Simulation summary

When the H–N complex (H$_{\mathrm{i}}$–N$_{\mathrm{O}}$) in magnesia (charge -1, spin 1/2, about Cs symmetry, nucleus: Mg with 1 H at 1.88 Å and 6 O at 2.08 to 2.19 Å, 1.88 Å from the atom with the most spin, mean of 2 alike) is calculated with HSE06 hybrid DFT (remark: this charge is never the stable one; the isotropic part lacks core polarization), the principal value of A(²⁵Mg) with the lowest magnitude is 1.21 MHz, the ²⁵Mg HFC principal component A$_{ii}$ (middle in magnitude) is 3.23 MHz and the principal value of A(²⁵Mg) with the greatest magnitude is 3.24 MHz.